DFT results

DFT-HSE06 predicts that Ni<sub>2</sub>BaP<sub>2</sub> (I4/mmm) (at the r2SCAN equilibrium geometry) has an average Fermi velocity of 6.61 ×10⁵ m/s.

DFT-r2SCAN gives a free-standing (10-10) slab, 1.17 nm thick, of Ru (P6<sub>3</sub>/mmc) (thickness 10 atomic layers, two Ru-terminated surfaces, each cut 0.78 Å above the underlying layer, T = 300 K, I ∥ [0001]) (remark: not checked against measurements; magnetic here, unlike the bulk, perhaps spuriously; functionals differ widely on its moments) a ballistic conductance per unit width for a Fermi level shift of -0.2 eV of 17.0 G₀/nm, a ballistic conductance per unit width for a Fermi level shift of -0.1 eV of 17.1 G₀/nm, a ballistic conductance per unit width for a Fermi level shift of +0.1 eV of 15.5 G₀/nm and a ballistic conductance per unit width for a Fermi level shift of +0.2 eV of 15.6 G₀/nm.

RPBE//r²SCAN+rVV10 predicts that the reaction O-H* + SiMe2(NMe2)2 → O-SiMe2(NMe2)* + HNMe2 (SiMe2(NMe2)2 = bis(dimethylamino)dimethylsilane) on disordered RuO2 layer on Ru(0001), with 3.8 OH per nm² (a model of ruthenium's native oxide) (1.57 nm² cell) (remark: not checked against measurements; its electronic state is in doubt; one patch of a glass that a learned potential made; the gaseous product is hardly bound there) has a reaction energy from the separated reactants to the adsorbed products of 1.43 eV.

PBE0-D3(BJ)//ωB97X-D3(BJ) gives dissociative electron attachment to gas-phase TaHCl<sub>4</sub> yielding TaHCl<sub>3</sub>⁻ + Cl (remark: not checked against measurements) a thermodynamic energy threshold E<sub>thr</sub> at 0 K of 2.36 eV.

LC-ωPBE-D3(BJ)/SMD//B3LYP-D4 gives HF-mediated Si–N bond breaking with H<sub>3</sub>O⁺ participation in the Si(OH)<sub>3</sub>-NHSiH<sub>3</sub> cluster model of SiN_x in aqueous media (3 extra explicit H2O, [preassociated etchant] = 1 M, associative mechanism) (remark: this method missed its lab check; the change with temperature is unreliable; ωB97M-V's Si-N barriers are far below those from measured etch rates) a log₁₀(k<sub>TST</sub>/s⁻¹) per bond (80 °C, [preassociated etchant] = 1 M) of 6.5.

HSE06 on r²SCAN geometries predicts that an O atom (bonded to 3 In and 1 Ga; 3.13 Å from the defect) at an O vacancy holding two H (charge 0; as two H on metals; the missing O was bonded to 2 In, 1 Ga and 1 Zn; nearest metals Ga at 1.8 Å, In at 2.2 Å, In at 2.3 Å, Zn at 2.3 Å and In at 3.6 Å) in a-InGaZnO<sub>4</sub> model prepared by cooling at 270 K/ps (remark: such values missed their lab check; a learned potential made the glass) has a ¹⁷O quadrupole coupling constant (C_Q) of 2.02 MHz.

DFT-r2SCAN predicts that the Σ41 (540)[001] symmetric tilt grain boundary in CsCl-type IrAl (remark: not checked against measurements; a lower structure may exist) has an excess energy of the grain boundary per unit area of 1.274 J/m^2 and an interfacial excess volume per unit area of 0.34 Å.

HSE06 on r²SCAN+rVV10 geometries predicts that Si-doped tetragonal HfO<sub>2</sub> (P42/nmc) with 6.25% of the cation sites substituted (in-plane lattice fixed to the polar phase's (111) plane at 0% biaxial strain, most stable orientation of this phase, one Hf<sub>30</sub>Si<sub>2</sub>O<sub>64</sub> special quasirandom structure) (remark: not checked against measurements; the tetragonal cell is distorted, and is tetragonal only on average) has a calculated bandgap (counting any defect levels) of 6.29 eV.

HISS gives the •Ga≡As3 defect near the Al<sub>2</sub>O<sub>3</sub>/In<sub>0.5</sub>Ga<sub>0.5</sub>As(110) interface (0.8 Å into the In<sub>0.5</sub>Ga<sub>0.5</sub>As from interface 2, lower (110) face of In<sub>0.5</sub>Ga<sub>0.5</sub>As against Al<sub>2</sub>O<sub>3</sub>) (remark: one site in one model; shallow levels aren't counted) a sole stable charge state within the In<sub>0.5</sub>Ga<sub>0.5</sub>As band gap of 1 e.

ωB97M-V//r²SCAN+rVV10 with a CCSD(T) cluster correction predicts that the reaction O-Si(nPr)(OMe)2* + H2O → O-Si(nPr)(OH)(OMe)* + MeOH (co-reactant's ligand exchange; following O-H* + Si(nPr)(OMe)3 → O-Si(nPr)(OMe)2* + MeOH; the grafted Si is bonded to one O of the surface) on a-SiO<sub>2</sub> with 4.1 OH/nm² (periodic surface cell, 1.45 nm²) (remark: not checked against measurements; one patch of a glass that a learned potential made) has an adsorption energy prior to reaction, negative for binding of -0.33 eV, a reaction energy from separated reactants to separated products of 0.18 eV, a reaction energy ΔE, separated reactants → adsorbed products (before desorption) of -0.14 eV and a desorption energy of the gas-phase product of 0.32 eV.

ωB97M(2)//PBE0-D3(BJ) gives the gas-phase reaction InMe2(NHMe) → InHMe2 + HN=CH2 (remark: not checked against measurements) a ΔrH(298 K) of 126.8 kJ/mol.

B3LYP-D4/C-PCM gives the third transition state in the aqueous cleavage of the Si-N bond of Si(NH2)3-N(CH3)SiH3 (a cluster model of SiCN) by H3PO4 (3 further explicit waters, etchant at 1 mol/L, associative path; at this point: 2 H transfers) an interatomic distance r(Si-N) for the bond to the departing group of 1.983 Å and a magnitude of the imaginary wavenumber of 963 1/cm.

DFT-PBEsol predicts that Hf<sub>2</sub>Ba<sub>3</sub>O<sub>7</sub> (I4/mmm) has a static dielectric constant (at 0 K) of 35.1.

r²SCAN-D4//PBE0-D3(BJ) gives the gas-phase reaction GeMe3(NHtBu) → GeMe3 + NHtBu (remark: not checked against measurements) a bond dissociation enthalpy (BDE) at 298 K of 315.9 kJ/mol.

binary-encounter-Bethe (BEB) theory on Hartree-Fock orbitals with an ωB97M-V threshold predicts that gaseous AlCl(OH) (name: chloro(hydroxo)aluminium) (remark: not checked against measurements) has a Maxwellian electron-impact ionization rate coefficient at T<sub>e</sub> = 2 eV of 3.1e-16 m³/s, a Maxwellian electron-impact ionization rate coefficient at T<sub>e</sub> = 3 eV of 2.1e-15 m³/s, a Maxwellian electron-impact ionization rate coefficient at T<sub>e</sub> = 5 eV of 1.2e-14 m³/s and a Maxwellian electron-impact ionization rate coefficient at T<sub>e</sub> = 10 eV of 5.8e-14 m³/s.

r²SCAN+rVV10 predicts that a freestanding ZrO<sub>2</sub> membrane with (010) faces and 6 cation layers, derived from the polar oIII polymorph (Pca2_1) (c as the polar axis, uptake of 1 H<sub>2</sub>O per surface in a 27 Å² cell) (remark: not checked against measurements; sensitive to the arrangement of H; the k-mesh can miss a band edge) has an ionisation energy (mean of both faces) of 6.84 eV, an E<sub>vac</sub> − E<sub>CBM</sub> averaged over both faces of 2.46 eV and a calculated bandgap (counting any surface states) of 4.38 eV.

r²SCAN+rVV10 predicts that Br-covered Ge(100) at 9.4 Br atoms/nm², starting from the clean p(2×2) buckled-dimer surface (1.28 nm^2 surface supercell) (remark: a rebuilt layer, which a real surface needn't reach) has a mean QTAIM (Bader) atomic charge in the starting surface, surface Ge subsequently bonded to 1 added Br of 0.05 e, a ⟨q<sub>Bader</sub>⟩ after modification, surface Ge coordinated by 1 added Br of 0.42 e, an initial mean bond distance to back-bonded Ge neighbors, intact bonds, for surface Ge that takes up 1 added Br of 2.495 Å and a mean bond distance from surface Ge carrying 1 added Br to its back-bonded Ge neighbors, intact bonds, after modification of 2.497 Å.

DD-r²SCAN gives interstitial Ge in zinc-blende SiGe (F-43m) (an ordered alloy, in its lowest form at each charge) (remark: the same atoms are lower as another defect; not checked against measurements) a minimum principal component of the elastic dipole tensor for q = 0 (positive = expansive) of 5.3 eV, a P<sub>2</sub> (q = 0), elastic dipole tensor eigenvalue with P<sub>1</sub> ≤ P<sub>2</sub> ≤ P<sub>3</sub> (positive for expansion) of 7.6 eV and a highest principal component of the elastic dipole tensor, P<sub>max</sub> (charge state 0, positive for expansion of the host) of 16.1 eV.

DFT-PBEsol predicts that Cu_4 on single-layer MoS<sub>2</sub> (prior to any reaction with the substrate) (remark: the same calculation in r2SCAN+rVV10 missed its lab check) has an energy of the heaped or upright form less the flat-lying form of 0.12 eV.

r²SCAN+rVV10 gives a surface Si atom (bonded to 6 Ni, and to Zr of the adsorbate; 1.4 Å below the adsorbate-free surface's top heavy atom) beside intact adsorbed ZrCl4 on clean NiSi(010) (Pnma setting, b the shortest axis) (adsorbate coverage of 0.89 per nm²) (remark: the thin slab distorts; the surface is metastable, as it has a lower form; a bond of the surface opens) a smallest bond length d(Si–Ni) of 2.33 Å, a longest Si–Ni bond length of 2.47 Å and a distance from surface Si to the bonded Zr atom of the adsorbate of 2.80 Å.

transition-state theory on rev-vdW-DF2//r²SCAN+rVV10 predicts that MoCl5 adsorbed on a full inhibitor layer of (dimethylamino)trimethylsilane (bound by SiMe3(NMe2) + H* → SiC3H9* + C2H7N; 3.9 per nm²) on amorphous Ta2O5 with 4.7 OH per nm² (1.27 nm² cell, gas at 10 Pa) (remark: not checked against measurements; one patch of a glass that a learned potential made; the slab has a lower form; with estimated vibrations) has a log10(equilibrium coverage) of the molecularly adsorbed species at 400 °C, as a fraction of sites and with reactions neglected of -9.9.

DFT-r2SCAN predicts that a-Ga-Zn-O (Ga:Zn = 1:1) containing an O_i defect (peroxide site, distances for charge 0: r(Zn–O_a) = 1.96, 1.98 Å, r(Ga–O_b) = 1.91 Å, r(Zn–O_b) = 2.17 Å) (remark: a learned potential made the glass; not checked against measurements, and a related check on crystals missed; a single hole may be bound too weakly; one site in one model) has a defect correlation energy U_eff of -0.07 eV.

DFT-r2SCAN gives ZrO<sub>2</sub> (polar orthorhombic, Pca2_1) co-doped with Gd on 6.25% and Ti on 3.12% of cation sites, with charge-compensating vacancies on 1.56% of the O sublattice (zero stress, one Zr<sub>29</sub>Gd<sub>2</sub>TiO<sub>63</sub> special quasirandom structure (SQS)) (remark: not checked against measurements) an a-axis lattice parameter of 5.287 Å, a b of 5.099 Å and a lattice parameter c of 5.125 Å.

HSE06 on r²SCAN+rVV10 geometries predicts that a free-standing (110) slab of tetragonal (P42/nmc) HfO<sub>2</sub> with 2 cation layers (Miller indices referred to a 3.6 × 3.6 × 5.2 Å cell, clean surface, symmetry-constrained) (remark: not checked against measurements; keeps its phase only while its symmetry is held) has an E<sub>surf</sub> (mean of both faces) of 2.80 J/m^2, a relative energy ΔE referenced to monoclinic P21/c bulk of 2429.2 meV per cation and an absolute electrostatic potential energy difference between the vacuum regions on either side of the slab of 0.00 eV.

rev-vdW-DF2//r²SCAN+rVV10 gives the reaction O-H* + MgCp2 → O-Mg(C5H5)* + CpH (first ligand exchange) on hydroxylated α-Al2O3(0001), with 15.3 bridging OH per nm² (1.37 nm² cell) (remark: r2SCAN+rVV10 missed its lab check on barriers; a higher saddle may lie on the way) an activation barrier relative to the adsorbed state of 0.85 eV, a ΔE‡ measured from the infinitely separated reactants of -0.23 eV, a barrier for the back reaction out of an intermediate of 0.97 eV and an E<sub>a</sub>,overall incl. desorption (largest energy increase from any state to a later one) of 0.85 eV.

RPBE on rescaled r²SCAN geometries gives a free-standing 0.48 nm diameter [001] nanowire of TiSi (Pnma) (6 atoms per repeat, as Ti3Si3) (remark: this method missed its lab check on elements' work functions; partly reconstructed from the ideal cut) a Φ of 3.64 eV.

DFT-r2SCAN predicts that an In atom (bonded to 5 O; 3.79 Å from the defect) at an O vacancy (charge +2; the missing O was bonded to 4 In; nearest metals In at 2.1 Å, In at 2.3 Å, In at 2.7 Å, In at 2.9 Å and In at 3.2 Å) in In-Ga-Zn oxide (amorphous, 10:1:1 metal atomic ratio) (remark: not checked against measurements; a learned potential made the glass; without the cell's charged background, about 0.2 eV higher per unit of positive charge; with the core hole its sign may differ) has a ΔE<sub>B</sub>(In 1s, initial state) with respect to the pristine-film In average of 0.09 eV and an initial-state chemical shift of the In 1s XPS binding energy from the same atom's defect-free value of 0.04 eV.

DFT (LDA) gives an antiparallel bilayer of PtSe2 sliding from AbC AcB to AbC BaC stacking (at +4% biaxial strain, sites lettered from the bottom, anions in capitals) (remark: not checked against measurements) a single-layer 2D elastic constant C<sub>11</sub> of 67.8 N/m and a single-layer 2D elastic constant C<sub>12</sub> of 10.8 N/m.

RPBE gives the Si adatom on the C49 TiSi<sub>2</sub>(130) slab ending in a mixed Si–Ti layer (unreconstructed surface, lowest-energy termination) (remark: not checked against measurements; uses lower magnetic states in which it wasn't relaxed; this ideal face wouldn't be stable in equilibrium) an E<sub>f</sub>,eff (300 °C, stoichiometric bulk reference) of -0.25 eV.

ωB97M-V//ωB97X-D3(BJ) predicts that the gas-phase bond fission of HfCl<sub>2</sub>I yielding HfClI + Cl (remark: not checked against measurements; spin-contaminated) has a BDE at 0 K of 5.07 eV.

ωB97M-V//ωB97X-D3(BJ) gives the gas-phase dissociative ionization e⁻ + HfEt(NMe2)2 → HfEt(NMe2) + NMe2⁺ + 2 e⁻ (remark: not checked against measurements; the spin-orbit correction may lower a closed shell slightly too much; a ground state's spin is unsure; the ion is taken intact, though it has a lower isomer) a thermodynamic energy threshold E<sub>thr</sub> at 0 K of 12.59 eV.

HSE06-D3(BJ)//r²SCAN+rVV10 with a CCSD(T) cluster correction gives the etch step (*Si)2(*SiCl)Si• + IF5(g) → (*Si)2(*SiCl)SiF + IF4(g) (the dangling bond taking F from IF5) on Cl-terminated Si(100)-(2×1), one Cl per dimer atom (1.18 nm^2 surface supercell) (remark: not checked against measurements; its electronic state is in doubt) a reaction energy before product desorption, relative to the separated reactants of -1.96 eV and a desorption energy of the volatile product of 0.33 eV.